DFT results

* monoclinic Al7BN8 [Cm], magnesium dopant on an aluminum site (MgAl), ordered alloy, 4b site with 4 N nearest neighbors at an average distance of 1.90 Å, chemical potentials set to those of the pure elements: HSE06 hybrid DFT (remark: a lower state may be missing; not checked against measurements) formation energy with Fermi level in mid gap 1.85 eV, most stable charge with Fermi level in mid gap -1 e, formation energy with Fermi level at valence band top (charge -1) 4.37 eV
* reaction between an adsorbed hydrogen atom and adsorbed Ti(CH3CH(CH2)CH3)I3 yielding surface-bound TiI3 and CH3CH(CH3)CH3 on the aluminum-terminated Al3Ti(110) surface: RPBE//rev-vdW-DF2 (remark: this method puts whole depositions too far uphill) reaction energy (each species adsorbed separately) -1.20 eV
* the reaction Al(CH3)2Cl* → Al(CH3)Cl* + CH3* on Al-terminated θ-CuAl2(001) precovered with 6.8 CH3 per nm², 1.46 nm² cell: RPBE//rev-vdW-DF2 (remark: the surface itself rearranges; the layer rearranges into a higher form than its reference, and a lower one may exist; it binds differently on the clean surface) energy of the transition state less that on the clean surface, both relative to the gas 2.84 eV
* bixbyite In2O3 [Ia-3], P on In's site, C2-symmetric In site, charge +2, no free-carrier scattering, 1e20 defects/cm³: r²SCAN + T-matrix and Boltzmann transport (remark: this method missed its lab check on dopants that give free carriers; the defect's scattering is probably a little low) lattice thermal conductivity at 200 K 11.8 W/(m K), lattice thermal conductivity at 400 K 6.70 W/(m K), lattice thermal conductivity at 600 K 4.94 W/(m K)
* oxygen vacancy in amorphous In–Ga–Zn–O (In:Ga:Zn = 1:2:1), sample mean: DD-PBE0 (remark: a learned potential made the glass; not checked against measurements) transition level below conduction band (+2/0, between each charge's most stable site) 0.36 eV
* hexagonal TiB2 [P6/mmm], vacancy-assisted silver migration, substitutional on the Ti site, paired with V_Ti: r2SCAN meta-GGA (remark: this method missed its lab check; may not be converged with the cell's size) activation energy of diffusion at a fixed vacancy concentration 5.07 eV
* pair of neutral Ni and In atoms in vacuum, spin-polarized (unrestricted), lowest state found: scalar-relativistic r²SCAN expectation value of S² (0.7 Å apart) 0.76, expectation value of S² (0.8 Å apart) 3.76, expectation value of S² (0.9 Å apart) 3.76, expectation value of S² (1 Å apart) 3.77, expectation value of S² (1.1 Å apart) 3.77, expectation value of S² (1.2 Å apart) 0.79
* nitrided SiO2 on Si(001), Si atom (bonded to 1 F at 1.66 Å, 1 N at 1.73 Å and 2 Si at 2.33 to 2.37 Å; bonded to the added F; 1.3 Å into the Si from the interface) at a regular Si-Si bond with added 2 F (charge 0; 1.3 Å into the Si from the interface) in a stack: r²SCAN ΔSCF on HSE06 geometries (remark: atoms' shifts narrowly missed their lab check; one small model of the interface; the frozen core made Si's shifts 12% too large in test molecules) core-level Si 2p binding-energy shift (relative to the mean line inside the Si without the defect) 1.90 eV
* electron-impact fragmentation of TiCl3(OSiH3) gas into the cation TiCl2(OSiH3)⁺ and the atomic anion Cl⁻: CCSD(T)//ωB97X-D3(BJ) (remark: not checked against measurements; some of this molecule's thresholds have a large triples correction) thermochemical threshold energy at 0 K 8.77 eV
* freestanding ZrO2 membrane with (011) faces and 8 cation layers, derived from the polar oIII polymorph (Pca2_1), polar c axis, F⁻ adsorption on the positive face and F-for-O substitution on the negative face, 2 of each per 38 Å² surface cell: LDA on r²SCAN+rVV10 geometries (remark: not checked against measurements) energy of the crystal that it was cut from relative to the bulk monoclinic (P21/c) phase 40.1 meV per cation
* reaction with liquid water that breaks the Hf–N bond in a Hf(OH)3-NH2 cluster representing the oxidized surface of hafnium nitride, extra explicit H2O: 3, medium: pure water, reaction: hydrolysis: PBE0-D3(BJ)/SMD//B3LYP-D4 (remark: this method missed its lab check; the metal has fewer neighbors than in many solids, so may react far more easily than its film; the metal may hold too few waters; ωB97M-V's barriers on metals are below measured ones) Gibbs energy barrier at 25 °C (largest rise from the reactants or any minimum reached first) 50.0 kJ/mol, log10 of the Eyring rate per bond in s⁻¹ (25 °C, in pure water) 4.0
* 4H-SiC, cobalt interstitial (Co_i), 4H polytype, charge 0, spin 1/2, about Cs symmetry, nucleus: C with 4 Si at 1.88 to 1.89 Å, 4.76 Å from the atom with the most spin, mean of 2 alike: DD-PBE0 on HSE06 geometries (remark: this charge is never the stable one) isotropic ¹³C hyperfine coupling a 4.85 MHz, axial ¹³C hyperfine coupling b (A∥ = a + 2b) 1.16 MHz, net spin on the atom (in its Voronoi cell) 0.009 electrons
* Ru_Ta in Al3Ta(110) (Al-terminated, site depth 4.0 Å): rev-vdW-DF2 height of Ru above the clean surface's top atoms -4.13 Å, displacement of Ru from the lattice site 0.15 Å, distance from Ru to the nearest Al 2.55 Å, Bader charge of Ru -2.25 e, largest displacement of a host atom 0.07 Å
* Si(110) covered by a monolayer of hydrogen (one atom bound to each uppermost Si), reaction Si-H* + BCl3 → Si-Cl* + BHCl2, 1.25 nm² supercell: r²SCAN+rVV10 (remark: not checked against measurements) reaction energy (from the separated reactants to the adsorbed products) -0.41 eV, reaction energy (from the separated reactants to the separated products) -0.20 eV, desorption energy of the gaseous product 0.21 eV
* one Ir atom on free-standing monolayer 1H-WS2 with two neighbouring S vacancies in the upper face: rev-vdW-DF2 on r²SCAN+rVV10 geometries (remark: not checked against measurements; the highest hop lies on one face, not in the crossing) barrier to pass through the sheet from where it lands (from above) 3.90 eV, barrier to pass through the sheet from where it lands (from below) 1.34 eV
* Si(110) surface with its remaining dangling bonds terminated by H, reaction Si2H6(g) → SiH3* + SiH3* (dissociative adsorption; SiH3 goes to the Ge atom and SiH3 to the Si atom) at two bonded surface atoms (bare Si and bare Ge), 1.25 nm² surface cell: transition-state theory on RPBE//r²SCAN+rVV10 (remark: r2SCAN+rVV10 missed its lab check on barriers) log10 of the rate of crossing the barrier in s⁻¹ (from the gas at 1 Torr, per free site, 400 °C) -5.4, log10 of the rate of crossing the barrier in s⁻¹ (from the gas at 1 Torr, per free site, 600 °C) -3.8, log10 of the rate of crossing the barrier in s⁻¹ (from the gas at 1 Torr, per free site, 800 °C) -2.8, log10 of the rate of crossing the barrier in s⁻¹ (from the gas at 1 Torr, per free site, 1000 °C) -2.1
* non-crystalline Al2SiO5, reaction Si-O + H2O → Si-OH + H-O of one molecule with one Si-O bond, one reaction site chosen for a low transition state: 1.61 Å bond, attacked Si 4-fold coordinated by O, leaving O linked to 1 Si and 1 Al at 122° from the bond: PBE0-D3(BJ) on r²SCAN+rVV10 geometries (remark: barely checked against measurements; a learned potential made the glass; other bonds change too; probably about 0.2 eV too low, to judge by coupled cluster on molecules; the search is unsure in glasses with a metal; the attacked bond doesn't fully break) transition-state energy (relative to the free gas and the empty glass) -0.33 eV
* a-InGaZnO4 obtained at a quenching rate of 3 K ps⁻¹, O atom (bonded to 1 In, 1 Ga and 1 Zn; 3.03 Å from the defect) at interstitial H (charge -1; as H on metal; nearest metals Ga at 1.6 Å, Zn at 2.0 Å, Ga at 2.7 Å, Ga at 2.8 Å and Zn at 3.0 Å): HSE06 on r²SCAN geometries (remark: such values missed their lab check; a learned potential made the glass; usually not the lowest form at this charge) quadrupole coupling C_Q of ¹⁷O 4.76 MHz
* amorphous MoO3 with 4.1 OH/nm² (model of the native oxide on Mo), reaction Ru(dmpd)2 → C14H21Ru* + H* (by C-H scission; Ru(dmpd)2 = bis(2,4-dimethylpentadienyl)ruthenium), 1.46 nm² supercell: optB88-vdW//r²SCAN+rVV10 (remark: not checked against measurements; one patch of a glass that a learned potential made) reaction energy (from the separated reactants to the adsorbed products) -0.25 eV
* corundum (Al2O3), germanium interstitial (Ge_i), minimum-energy geometry along the jump path: r2SCAN meta-GGA (remark: not checked against measurements) lowest principal value of the elastic dipole (positive if it expands the crystal) (charge 0) 46.0 eV, middle principal value of the elastic dipole (positive if it expands the crystal) (charge 0) 46.0 eV, highest principal value of the elastic dipole (positive if it expands the crystal) (charge 0) 54.6 eV
* H-transfer step from adsorbed CH3N(CH2)CHC(CH2)O to the Cu(111) surface, CH3N(CH2)CHC(CH2)O* → CH2N(CH2)CHC(CH2)O* + H*: rev-vdW-DF2 (remark: not checked against measurements) reaction energy (each species adsorbed separately) 0.58 eV
* gas-phase reaction SiF3(OSiMe3) → SiF3 + OSiMe3: PBE0-D3(BJ) (remark: not checked against measurements) bond dissociation enthalpy at 298 K 582.2 kJ/mol, reaction entropy at 298 K and 1 bar 174 J/(mol K)
* SiCl2CH3* → CH3* + SiCl2* on Si-terminated NiSi2(111): r²SCAN+rVV10//rev-vdW-DF2 (remark: not checked against measurements) reaction energy (each species adsorbed separately) 0.23 eV
* substitutional Cl at the O site in a-InGaZnO with In:Ga:Zn = 3:2:1, O site, original bond lengths 1.82 Å (Ga), 1.88 Å (Zn), 2.14 Å (In): DD-PBE0 (remark: a learned potential made the glass; not checked against measurements; one site in one model) transition level below conduction band (+1/-1) -0.64 eV
* amorphous In-Ga mixed oxide with a molar In-to-Ga ratio of 1:1, Ga atom (bonded to 4 O; 2.80 Å from the defect) at an O vacancy holding one H (charge +1; as H on metal; the missing O was bonded to 1 In and 2 Ga; nearest metals Ga at 1.7 Å, In at 2.2 Å, Ga at 2.8 Å, In at 3.4 Å and Ga at 3.6 Å): r2SCAN meta-GGA (remark: such values missed their lab check; a learned potential made the glass; includes a lasting rearrangement of the glass) quadrupole coupling C_Q of ⁷¹Ga -27.5 MHz, field-gradient asymmetry η 0.28
* (-111) face of β-ZrF4, ligand transfer F* + HCl → Cl* + HF, which hands Cl to a top Zr atom (originally bonded to 6 F), 1.80 nm² surface cell: RPBE//r²SCAN+rVV10 (remark: r2SCAN+rVV10 missed its lab check on barriers) activation barrier (from the adsorbed state) 0.52 eV, transition-state energy (relative to the separated reactants) 0.63 eV, reverse barrier (from the adsorbed products) 0.09 eV, overall barrier (largest rise from any state to a later one, desorption included) 0.63 eV
* gaseous InMe3(C2H4)⁺, doublet, cation of: (ethylene)trimethylindium: ωB97X-D3(BJ) zero-point energy 4.308 eV
* orthorhombic Ni4La3Si4 [Immm], r2SCAN-relaxed structure, a < b < c: LAK ballistic conductance per area (across the (001) plane) 0.322 ×10¹⁵ S/m², ballistic conductance per area (across the (100) plane) 0.547 ×10¹⁵ S/m², ballistic conductance per area (across the (010) plane) 0.477 ×10¹⁵ S/m², ballistic conductance per area (across the (110) plane) 0.506 ×10¹⁵ S/m², ballistic conductance per area (across the (101) plane) 0.543 ×10¹⁵ S/m², ballistic conductance per area (across the (011) plane) 0.476 ×10¹⁵ S/m²
* amorphous In-Ga-Zn oxide (In:Ga:Zn = 4:2:3), In atom (neighbours O at 2.06, 2.07, 2.23 and 2.26 Å; nearest metal In at 2.89 Å; 2.14 Å from the defect) with the most spin in its sphere at an O vacancy (charge +1; the missing O was bonded to 3 In; nearest metals In at 2.1 Å, In at 2.1 Å, In at 2.5 Å, Zn at 2.9 Å and In at 3.3 Å): LAK on r²SCAN geometries (remark: not checked against measurements; a learned potential made the glass; it may ionize in a larger cell; the isotropic part lacks core polarization; this form is never the stable one in HSE06) isotropic ¹¹⁵In hyperfine coupling 1852 MHz, principal ¹¹⁵In hyperfine value (smallest in size) 1808 MHz, principal ¹¹⁵In hyperfine value (middle in size) 1814 MHz, principal ¹¹⁵In hyperfine value (largest in size) 1933 MHz
* β-Ga2O3 (C2/m) with Sb on 1.67% of the Ga sites (6.3×10²⁰ cm⁻³), periodic array of neutral dopants, site beside 6 O, at the undoped r2SCAN lattice, site symmetry m, no spin-orbit coupling: TASK on r²SCAN geometries (remark: not checked against measurements; another form is close in energy, and other methods may prefer it) computed mean energy of the Sb s level in the gap (above the valence band edge) 2.60 eV, computed bottom of the Sb s level in the gap (above the valence band edge) 2.53 eV, computed top of the Sb s level in the gap (above the valence band edge) 2.61 eV, filling of the Sb s level in the gap 100 %, share on Sb of the Sb s level in the gap 36 %
* the reaction Al(CH3)3F* → Al(CH3)3* + F* on Mo(321): harmonic transition-state theory on optB88-vdW//rev-vdW-DF2 (remark: the same calculation in rev-vdW-DF2 missed its lab check on barriers; a bond is so stretched that an adsorbate may be little more than its pieces; only an estimate, as no saddle converged) log10 of the forward rate constant in s⁻¹ (200 °C) 9.5, log10 of the forward rate constant in s⁻¹ (300 °C) 10.2, log10 of the forward rate constant in s⁻¹ (400 °C) 10.7
* gas-phase ion-pair formation e⁻ + Me2C=CH2 → CH3CCH2⁺ + CH3⁻ + e⁻, parent molecule: isobutene: PBE0-D3(BJ)//ωB97X-D3(BJ) (remark: not checked against measurements) thermochemical threshold energy at 0 K 11.69 eV